HSE06 gives TaNbSn₄ in I422, tetragonal a density of states within about 0.4 eV of the Fermi level of 0.448 states/eV per atom and an energy of mixing from TaSn2 and NbSn2 in the I4/mcm structure of -1.897 meV/atom.

PET-OMAD-S (machine-learned potential) predicts that a (101̄0) slab of Mg₃Y₃Rh₂Zn in P6̄2m, hexagonal (12.8 Å film) has a surface energy of 1.13 J/m2.

PET-OMat-S (machine-learned potential) gives PtAg₂Cu₃ in R3m, rhombohedral an energy of formation of 0.04 eV/atom.

PBEsol gives the neutral ruthenium vacancy (site 2 of 3) in Ti₂Ru₃Ir₃Al₄ in Imm2, orthorhombic (24-atom cell) a density of states within about 0.4 eV of the Fermi level of 0.256 states/eV per atom.